Simulation summary

With HISS, we obtain for the (110) surface of NiPdSb (F-43m) (d_slab = 10.4 Å) an electronic density of states near the Fermi level (within about 0.2 eV) of 0.415 states/eV per atom.

Calculations on the Fe_Ni defect in Zn3Ni2Ca (P6/mmm) (1 out of 12) with HSEsol (remark: doubtful) yield an electronic density of states near the Fermi level (within about 0.4 eV) of 0.355 states/eV per atom.

Calculations on the Pb_Al defect in 211 MAX phase AlTa2C (1 out of 8) with HSE06 yield an electronic density of states near the Fermi level (within about 0.4 eV) of 0.278 states/eV per atom.

Calculations on Y8GeAs4S3 (R-3m) with LDA yield an electronic density of states near the Fermi level (within about 0.4 eV) of 0.246 states/eV per atom.

Calculations on the Sb_Se defect (site 1 of 6) in a sheet of Mo4WS4Se6 (1 out of 12) with MS1 (remark: doubtful) yield a total spin magnetic moment of the cell of 1 μB.

With r2SCAN+rVV10, we obtain for Rh substituting for Ge in chalcopyrite ZnGeP2 (I-42d) (1 in 10) an energy of substitution of 0.89 eV.

Calculations on the neutral Ta_Te defect (site 3 of 4) in WTa2Se2Te4 (P3m1) (36-site supercell, all Δμ = 0 relative to the elemental phases) with r2SCAN+rVV10 yield an E_f of 2.64 eV.

Calculations on the neutral V_As defect (3-fold site) in Zn2Au2Ba3As4 (P-3m1) (supercell of 33 atoms) with r2SCAN yield a mean outward relaxation of the nearest neighbours around the defect of -0.115 Å and a maximum displacement of a host atom from its unrelaxed position of 0.115 Å.

With r2SCAN, we obtain for the (110) surface of Al2NiPtCo2 (P4mm) (d_slab = 7.9 Å) an electronic density of states near the Fermi level (within about 0.2 eV) of 0.682 states/eV per atom, a spin polarization near the Fermi level of -27.99 % and a largest local spin magnetic moment μ_spin of 1.831 μB.

In experiments on undoped Bi2SrO6 (P-31m), the optical gap is 2.0 eV (diffuse reflectance). With PBE0@PBE, we obtain for the neutral V_Bi defect in Bi2SrO6 (P-31m) (supercell of 27 atoms) a theoretical largest eigenvalue gap in the neighborhood of the Fermi level of 2.462 eV, a theoretical occupied-unoccupied gap of 2.462 eV, a total spin magnetic moment of the cell of 3 μB and a largest local spin magnetic moment μ_spin of 0.324 μB.

Calculations on Mn5PtC2 (Immm) with r2SCAN (remark: doubtful: the cell is unstable against strain in DFT) yield a bulk elastic modulus of 110 GPa.

With PBEsol, we obtain for TaSr2RbO5 (Immm) a bulk elastic modulus of 105 GPa.

With HSE06, we obtain for the O_N defect in Sn2Ca4N (I41/amd) (1 out of 4) an energy of substitution of -3.43 eV.

With HSE06, we obtain for the (100) surface of MoCuO4-III (d_slab = 4.6 Å) (remark: not the ground state) a net magnetization of 0.17 μB/atom.

With HSEsol, we obtain for La2Rh3Al (R-3m) an electronic density of states near the Fermi level (within about 0.4 eV) of 0.308 states/eV per atom.

Calculations on the neutral V_Hf defect (site 3 of 3) in ZrHf3Sb2As2 (P3m1) (supercell of 32 atoms) with HISS yield an electronic density of states near the Fermi level (within about 0.4 eV) of 0.331 states/eV per atom.